{"compound": "Ba-Sr-Ca-Pd compound BaSr2CaPd", "space_group": "No. 123", "method": "DFT (r2SCAN)", "real part of the dielectric function at 633 nm": -4.2, "dielectric loss factor ε″ at 633 nm wavelength": 8.0}
{"compound": "ClFeO2Sb", "space_group": "No. 1", "method": "r2SCAN+U+rVV10", "Fe-projected spin moment magnitude from a calculation with spin-orbit coupling [μ_B]": 3.44}
{"compound": "LiNb2O5 (lithium niobium oxide)", "space_group": "No. 63", "method": "DFT (r2SCAN)", "Fermi-level density of states [per eV per atom]": 0.14}
{"compound": "RbCO", "space_group": "I4/mmm", "method": "DFT (r2SCAN)", "conduction-band effective mass [mₑ]": 0.62}
{"compound": "Cl6GeZr", "space_group": "No. 12", "method": "r2SCAN + SOC", "SOC-induced valence-band spin splitting [meV]": 0.00, "spin-splitting coefficient αVB [eV Å]": 0.00, "spin splitting ΔCB [meV]": 0.00, "k-linear conduction-band spin-splitting coefficient [eV Å]": 0.00}
{"compound": "Mn-Ni-Pt compound Mn2NiPt6", "space_group": "No. 69", "method": "DFT (r2SCAN)", "shortest Mn–Pt distance [Å]": 2.65, "shortest Ni–Pt distance [Å]": 2.67}
{"compound": "Cr-Co-Al compound CrCoAl5", "space_group": "No. 123", "method": "DFT (r2SCAN)", "CIELAB lightness L*": 74, "a* coordinate in CIELAB color space": 3, "CIELAB b*": -2, "C*": 3}
{"compound": "Nb-Fe-Sn compound Nb6FeSn", "space_group": "No. 200", "system": "119Sn Mössbauer spectroscopy", "method": "DFT (r2SCAN)", "δIS (Sn, rel. to CaSnO3 or SnO2) [mm/s]": 1.46, "Sn quadrupole splitting [mm/s]": -0.01, "electric field gradient (EFG) Vzz at tin nuclei [×10²¹ V/m²]": 0.133, "quadrupole asymmetry parameter for tin": 0.05}
{"compound": "lutetium pyrogermanate", "space_group": "No. 2", "method": "r2SCAN shifted to the HSE06 gap", "direct absorption edge (α = 1 μm⁻¹) [eV]": 5.63, "calculated E_onset − Eg [eV]": 0.17, "direct absorption edge (α = 10 μm⁻¹) [eV]": 6.52, "589 nm absorption coefficient due to k-conserving transitions [per μm]": 0.00, "limiting efficiency of a 0.5-micrometre-thick solar cell based on the direct absorption spectrum [%]": 0.0}
{"compound": "KTlBeCl4 (potassium thallium beryllium chloride)", "space_group": "No. 11", "method": "r2SCAN+rVV10", "mean Bader charge on potassium atoms [e]": 0.86, "mean Bader charge on thallium atoms [e]": 0.79, "mean Bader charge on beryllium atoms [e]": 1.72, "mean Bader charge on chlorine atoms [e]": -0.84}
{"compound": "AgGeNbO5", "space_group": "No. 15", "method": "DFT (r2SCAN)", "shortest Ge–O distance [Å]": 1.75, "shortest Nb–O distance [Å]": 1.95, "shortest Ag–O distance [Å]": 2.40}
{"compound": "Y2Ru3Ga", "space_group": "P63/mmc", "method": "DFT (r2SCAN)", "electric field gradient (EFG) Vzz at yttrium nuclei [×10²¹ V/m²]": -0.95, "quadrupole asymmetry parameter for yttrium": 0.00, "electric field gradient (EFG) Vzz at ruthenium nuclei [×10²¹ V/m²]": -6.00, "quadrupole asymmetry parameter for ruthenium": 0.70, "abs(CQ) for Ru [MHz]": 66.7, "highest-frequency Ru NQR line [MHz]": 18.5}